Computed values

rev-vdW-DF2 run on Mg2CdPd3Zn2 (Immm) finished: N(E) within ~0.4 eV of EF = 0.260 states/eV per atom
DFT (PBEsol) run on hexagonal close-packed Zn finished: N(E) within ~0.4 eV of EF = 0.248 states/eV per atom, intraband plasma frequency ωp (isotropic average) = 8.721 eV, ħω_p,ab = 7.990 eV, c-axis Drude plasma frequency = 10.02 eV, direction-averaged ρλ = 8.895 10⁻¹⁶ Ω m², ab-plane ρ × λ = 10.23 10⁻¹⁶ Ω m² [expt.: plasma energy 10 eV, plasma energy 10.01 eV]
DFT (PBEsol) run on BiNb6Sb (Pm-3) finished: N(E) within ~0.4 eV of EF = 0.705 states/eV per atom, G_VRH = 82.14 GPa, polycrystalline Young's modulus (Hill) = 214.1 GPa, highest Γ-point phonon frequency of the simulation cell = 238.7 1/cm, ΔH_mix relative to Nb3Sb (Pm-3n) and Nb3Bi (Pm-3n) = 3.050 meV atom⁻¹, Poisson's ratio νH in the Hill approximation = 0.303
HSE06 hybrid DFT run on GaAlNb5Ta3Ge2 (P1) finished: N(E) within ~0.4 eV of EF = 0.494 states/eV per atom, ΔH_mix relative to Ta8AlGaGe2 (P422) and Nb8AlGaGe2 (P422) = -3.148 meV atom⁻¹